GeAsSe, freestanding sheet, uniaxial strain εyy = +1%, y in-plane and ⊥ shortest lattice vector
functional: DFT-PBE
strain energy per atom: 0.282 meV atom⁻¹
2D uniaxial stress σ (positive in tension): 0.247 N/m